Calculated properties

[SevenNet-l3i5+D3(BJ) (machine-learned potential)] Na6OTe2 (No. 164): E_form = -1.1 eV atom⁻¹
[PBEsol] Sn2Hg2CaSr (No. 156): E_form = -0.6 eV atom⁻¹
[PET-OMAD-S+D3(BJ) (machine-learned potential)] Al2Te5 (I4/m): E_form = -0.2 eV atom⁻¹
[PBEsol] ZnCu2SiS2Se2 (No. 5): E_form = -0.5 eV atom⁻¹
[N12] PdMoTi2 (No. 123): E_form = -0.4 eV atom⁻¹
[HSE06] Hg5MgS3Se3 (No. 156): E_form = -0.5 eV atom⁻¹
[SevenNet-0 (machine-learned potential)] Co5Hf (No. 65): E_form = -0.1 eV atom⁻¹
[HSE06] ZrHf3CN3 (No. 123): E_form = -1.6 eV atom⁻¹
[MACE-MPA-0 (machine-learned potential)] CaBiSbTiO6 (R3): E_form = -2.3 eV atom⁻¹
[HSE06] NiRuSc2 (No. 225) (remark: doubtful: it includes the strain energy of another functional's geometry): E_form = -0.7 eV atom⁻¹
[LDA] CuCaBaGe (No. 160) (remark: doubtful: it includes the strain energy of another functional's geometry): E_form = -0.4 eV atom⁻¹
[HSE06] GaHf2C (No. 160): E_form = -0.8 eV atom⁻¹
[HSE06] SrZrO2Se (P4mm) (remark: doubtful: it includes the strain energy of another functional's geometry): E_form = -2.9 eV atom⁻¹
[SevenNet-l3i5+D3(BJ) (machine-learned potential)] Hg2Br3I (Cm): E_form = -0.6 eV atom⁻¹
[PBEsol] InNi2IrB (No. 123): E_form = -0.2 eV atom⁻¹
[MACE-MPA-0 (machine-learned potential)] CsInS2 (R-3m): E_form = -0.8 eV atom⁻¹
[MACE-MPA-0 (machine-learned potential)] Sn2MgTe3 (No. 164): E_form = -0.5 eV atom⁻¹
[PBEsol] TlAlP2 (No. 122): E_form = -0.2 eV atom⁻¹
[PBEsol] hexagonal ZnLiSb (No. 186): E_form = -0.4 eV atom⁻¹
[BEEF-vdW] Mg2RhIn3 (R-3m): E_form = -0.1 eV atom⁻¹
[HSE06] HgZnAg8Ca2 (No. 187): E_form = -0.2 eV atom⁻¹
[LAK] RuTaAs (No. 216): E_form = -0.5 eV atom⁻¹
[HSE06] Cu2BaSi (No. 59): E_form = -0.3 eV atom⁻¹
[HSE06] AuKO2 (No. 12) (remark: doubtful: two programs disagree under PBEsol): E_form = -0.7 eV atom⁻¹
[PET-MAD-S 1.6 (machine-learned potential)] Cu4Zr3Ge2 (No. 189): E_form = -0.5 eV atom⁻¹
[WC] Mg2PN3 (No. 36) (remark: doubtful: it includes the strain energy of another functional's geometry): E_form = -1.0 eV atom⁻¹
[SevenNet-l3i5 (machine-learned potential)] Lu2Ge2O7 (No. 12): E_form = -2.7 eV atom⁻¹
[LDA] Ga3SbN3As (No. 156): E_form = -0.5 eV atom⁻¹
[LDA] ZrGaInAl (Pmmm): E_form = -0.4 eV atom⁻¹
[PET-MAD-S 1.6 (machine-learned potential)] TlLi2I3 (No. 115): E_form = -1.3 eV atom⁻¹
[MS-B86bl] BaSrO2 (P4/mmm): E_form = -2.5 eV atom⁻¹
[SevenNet-0 (machine-learned potential)] Ti5NbCN5 (P3m1): E_form = -1.5 eV atom⁻¹